Simulation summary

We ran r²SCAN on the (110) face of quadruple perovskite Fe4Cu3SrO12 (Im-3, No. 204) and found that its γ_surf is 1.0 J m-2.

When the (112) face of GaCoMn2 (Imm2, No. 44) is calculated with r²SCAN, the γ_surf is 1.8 J m-2.

When the (110) face of InLi (Fd-3m, No. 227) is calculated with r²SCAN, the γ_surf is 0.6 J m-2.

We ran r²SCAN on the (30-31) face of Al3Ni2Gd (P6/mmm, No. 191) and found that its γ_surf is 1.7 J m-2.

When the (100) surface of ScGaO3 (C2/m) is calculated with r²SCAN, the γ_surf is 0.7 J m-2.

When the (10-14) face of KSbTe2 (R-3m, No. 166) is calculated with r2SCAN+rVV10, the γ_surf is 0.3 J m-2.

We ran r2SCAN+rVV10 on the (110) face of Rh3Cr2 (Cmcm, No. 63) and found that its γ_surf is 2.9 J m-2.

We ran r²SCAN on the (110) face of NiGdSi2 (Cmcm, No. 63) and found that its γ_surf is 1.5 J m-2.

When the (10-11) surface of HfP (P-6m2) is calculated with r2SCAN+rVV10, the γ_surf is 1.8 J m-2.

We ran r²SCAN on the (104) face of In3AuZr4 (P4/mmm, No. 123) and found that its γ_surf is 1.4 J m-2.

We ran r2SCAN+rVV10 on the (110) face of stannite GaZn2CuSe4 (I-42m, No. 121) and found that its γ_surf is 0.6 J m-2.

We ran r²SCAN on the (103) face of Al3CuSm (I4mm, No. 107) and found that its γ_surf is 1.5 J m-2.

We ran r²SCAN on the (10-14) face of GaYGe (P63/mmc, No. 194) and found that its γ_surf is 0.7 J m-2.

We ran r²SCAN on the (10-11) face of CuNa6Ge2 (R-3m, No. 166) and found that its γ_surf is 0.4 J m-2.

When the (131) face of Co2CuLi2O6 (C2/m, No. 12) is calculated with r²SCAN, the γ_surf is 0.9 J m-2.

We ran r²SCAN on the (010) surface of SrGa2Te4 (Cccm) and found that its γ_surf is 0.3 J m-2.

We ran r²SCAN on the (311) face of Al4YGd (F-43m, No. 216) and found that its γ_surf is 1.4 J m-2.

When the (110) face of AlNbNi2 (Fm-3m, No. 225) (no spin) is calculated with r²SCAN, the γ_surf is 2.1 J m-2.

We ran r²SCAN on the (02-21) face of Ir2MoTi3 (P-3m1, No. 164) and found that its γ_surf is 3.0 J m-2.

When the (001) face of AlFe3Mn4 (C2/m, No. 12) is calculated with r²SCAN, the γ_surf is 2.1 J m-2.

When the (110) surface of CaTe2O5 (P21/c) is calculated with r²SCAN, the γ_surf is 0.4 J m-2.

We ran r²SCAN on the (101) surface of ZnSiAsP (I212121) and found that its γ_surf is 0.9 J m-2.

We ran r2SCAN+rVV10 on the (0001) face of Al2Sr3O6 (R-3, No. 148) and found that its γ_surf is 1.3 J m-2.

When the (101) surface of BiCrO3 (Pnma) is calculated with r²SCAN, the γ_surf is 1.2 J m-2.

When the (210) surface of ZrRhSb (F-43m) is calculated with r²SCAN (remark: may be polar), the γ_surf is 1.9 J m-2.

We ran r²SCAN on the (112) surface of Pt3Sb (I4/mmm) and found that its γ_surf is 1.1 J m-2.

We ran r²SCAN on the (01-1) face of Sn7Be8ZrAs12P4 (P1, No. 1) (remark: may be polar) and found that its γ_surf is 0.9 J m-2.

When the (0001) surface of PrRhBr (P-3m1) is calculated with r2SCAN+rVV10, the γ_surf is 0.1 J m-2.

We ran r²SCAN on the (001) surface of RhZn8Si7Sb16 (I-4) and found that its γ_surf is 0.6 J m-2.

When the (111) surface of Mg2Si (Fm-3m) is calculated with r²SCAN, the γ_surf is 0.7 J m-2.

When the (100) surface of HgFe2O4 (Fd-3m) is calculated with r2SCAN+U+rVV10 (remark: may be polar), the γ_surf is 1.3 J m-2.

When the (10-12) surface of SrCa2O3 (P-3m1) is calculated with r²SCAN, the γ_surf is 0.7 J m-2.